When a (100)-oriented Co<sub>2</sub>NiW surface (space group I-4m2) (7.1 Å thick) is calculated with optPBE-vdW, the theoretical energy band gap is 0.0 eV.

When a (001)-oriented F<sub>6</sub>NaRh surface (space group Fm-3m) (8.3 Å thick) is calculated with r²SCAN+rVV10, the conduction band minimum below the vacuum level is 7.7 eV.

We ran MS1 on a (100)-oriented Ga<sub>2</sub>IrTi<sub>5</sub> surface (space group I4/mmm) (11.3 Å thick) and found that its work function Φ is 4.5 eV.

When a neutral missing Ga atom in AlCoGa<sub>4</sub> (space group I4/mcm) (simulation box of 24 atoms) is calculated with r2SCAN, the mean outward displacement of first-shell atoms from the defect site is -0.130 Å and the greatest distance moved by any host atom is 1.246 Å.

We ran HSE06 on a substitutional Mn impurity at the Au site in AuCo<sub>3</sub>N (space group Pm-3m) (sublattice concentration 1/8) and found that its total spin moment per cell is 44.67 μB and its maximum local spin moment is 4.081 μB.

We ran rev-vdW-DF2 on a neutral Ge-on-Si antisite (next to 3 Ge, 2 Si, 2 V and 3 W) in GeSi<sub>3</sub>VW (space group Amm2) (simulation box of 36 atoms) and found that its electronic density of states near the Fermi level (within about 0.4 eV) is 0.329 states/eV per atom.

We ran PBEsol on a (10-10)-oriented CrHfP surface (space group P-62m) (22.7 Å thick) and found that its electronic density of states near the Fermi level (within about 0.2 eV) is 0.656 states/eV per atom, its spin polarisation in the vicinity of the Fermi level is -8.06 % and its maximum local spin moment is 1.786 μB.

We ran PBEsol on Co<sub>3</sub>Fe<sub>2</sub>MnNi<sub>6</sub> (space group P2/m) and found that its cell parameter a is 4.937 Å, its lattice constant b is 3.477 Å and its unit cell dimension c is 7.787 Å.

We ran PBEsol on a substitutional Mn impurity at the Cr site in C<sub>2</sub>CrSc<sub>2</sub> (space group C2/m) (sublattice concentration 1/6) and found that its electronic density of states near the Fermi level (within about 0.4 eV) is 0.599 states/eV per atom.

When a substitutional P impurity at the O site (3-fold site) in silver aluminate (AgAlO<sub>2</sub>) (space group Pna2<sub>1</sub>) (sublattice concentration 1/16) is calculated with PBEsol, the energy of substitution is 4.4 eV.

We ran SevenNet-l3i5 (machine-learned potential) on FSeZn (space group C2) and found that its V/N is 23 Å3/atom.

When In5AsSb4 (space group I-4) is calculated with r2SCAN, the cell parameter a is 10.22 Å, the unit cell dimension c is 6.470 Å, the ρ is 5.583 g/cm³, the average distance from each atom to its closest neighbor is 2.748 Å and the shortest interatomic distance is 2.668 Å.

We ran HISS on a (11-20)-oriented Cu<sub>3</sub>Ni<sub>2</sub>Pt surface (space group P-6m2) (3.9 Å thick) and found that its magnetic moment per atom is 0.4 μB per atom.

When a substitutional Cu impurity at the Zn site (site 1 of 4) in HgMg<sub>3</sub>Te<sub>8</sub>Zn<sub>4</sub> (space group P3m1) (sublattice concentration 1/12) is calculated with DD-RSH-CAM (remark: doubtful: the run may have ended in a false, metastable or unconverged electronic or spin state), the theoretical largest eigenvalue gap in the neighborhood of the Fermi level is 1.527 eV, the theoretical E<sub>gap</sub> (HOMO-LUMO) is 0.000 eV, the total spin moment per cell is 0.000 μB and the maximum local spin moment is 0.041 μB.

When Ge substituting for O (next to 2 Mg and 2 Mo) in Mg2Mo3O8 (space group P63mc) (1 in 16) is calculated with PBEsol (remark: doubtful: the cell's symmetry or starting geometry may have kept it from a lower structure), the energy of substitution is 5.9 eV.

We ran PET-MAD-S 1.6 (machine-learned potential) on RbWCl6 (space group R-3m) and found that its V/N is 28 Å3/atom.